SevenNet-l3i5 (machine-learned potential) predicts that trigonal RbCuInF6 (P312, no. 149) (remark: without LO-TO splitting) has a top optical phonon of 426 cm⁻¹.
DFT (LDA) predicts that tetragonal K2WCl4I2 (I4/mmm, no. 139) (remark: without LO-TO splitting) has a top optical phonon of 348 cm⁻¹.
SevenNet-l3i5 (machine-learned potential) predicts that orthorhombic NbRu2Co (Pmm2, no. 25) (remark: without LO-TO splitting) has a top optical phonon of 242 cm⁻¹.
BEEF-vdW gives BaMgBiTaO6 (F-43m) (remark: without LO-TO splitting) a top optical phonon of 785 cm⁻¹.
DFT (PBEsol) predicts that tetragonal Zr4Pd5In (P4/mmm, no. 123) (remark: without LO-TO splitting) has a top optical phonon of 197 cm⁻¹.
PET-OMAD-S+D3(BJ) (machine-learned potential) predicts that C10H6O6 (C2/c) (at 1.5 GPa) (remark: without LO-TO splitting) has a top optical phonon of 3214 cm⁻¹.
hybrid DFT (HSE06) predicts that tetragonal NbFeIr2 (P4/mmm, no. 123) (remark: doubtful; without LO-TO splitting) has a top optical phonon of 233 cm⁻¹.
HSE06+D3(BJ) gives monoclinic C5H4N2O2 (P2_1/m, no. 11) (at 2 GPa) (remark: without LO-TO splitting) a top optical phonon of 3312 cm⁻¹.
r²SCAN+D3(BJ) gives triclinic C30H36Br2N2O4 (P-1, no. 2) (at 1 GPa) (remark: without LO-TO splitting) a top optical phonon of 3215 cm⁻¹.
SevenNet-0 (machine-learned potential) gives trigonal Ba2MgS3 (P-3m1, no. 164) (remark: without LO-TO splitting) a top optical phonon of 263 cm⁻¹.
MACE-MPA-0 (machine-learned potential) predicts that rhombohedral LaCaPO (R-3m, no. 166) (remark: without LO-TO splitting) has a top optical phonon of 455 cm⁻¹.
DFT (PBEsol) predicts that tetragonal Ca4Mn4P4CN3 (I4mm, no. 107) (remark: without LO-TO splitting) has a top optical phonon of 954 cm⁻¹.